Computed values

Q: What does r2SCAN+rVV10 give for one He atom in OSG network (SiCOH) of composition Si27C18O45H54 with 1.5 silicon atoms per CH3 group (at the migration bottleneck of one glass model, centred 1.77 Å from the nearest atom before gas insertion, tightest contact 2.18 Å from guest He to host H) (remark: not checked against measurements; the glass is a bond-switching model)?
A: The energy barrier for permeation from the gas phase to the highest saddle point on the most favourable path through the glass is 0.08 eV, the migration barrier from the lowest-energy site to the highest saddle point on the most favorable path through the glass is 0.12 eV and the ΔE_ZPE for the barrier to permeation is 0.02 eV.

Task: estimate the r2SCAN+rVV10 result for one Cl2 molecule in densified glassy SiO2 (one amorphous cell, at its Si10O10 ring bottleneck, nearest atom 2.14 Å from the center in the gas-free matrix, minimum penetrant–matrix distance Cl–O 2.39 Å) (remark: not checked against measurements; the glass is a bond-switching model; for the intact gas, which may also react with the glass).
Answer: energy barrier for permeation from the gas phase to the highest saddle point on the most favourable path through the glass 2.79 eV, migration barrier from the lowest-energy site to the highest saddle point on the most favorable path through the glass 2.99 eV and ΔE_ZPE for the barrier to permeation 0.05 eV

Task: estimate the r2SCAN on r2SCAN+rVV10 geometries result for one CO molecule in a-SiO2 (1 OH per 6 Si, Si36O75H6 supercell) (at the bottleneck found in one amorphous cell, encircled by 12 Si and 12 O atoms, centered 0.5 Å from the closest unperturbed network atom, C and H making the closest contact at 2.50 Å) (remark: not checked against measurements; the glass is a bond-switching model; the top is approximate, as no saddle converged).
Answer: energy barrier for permeation from the gas phase to the highest saddle point on the most favourable path through the glass 0.86 eV and migration barrier from the lowest-energy site to the highest saddle point on the most favorable path through the glass 0.95 eV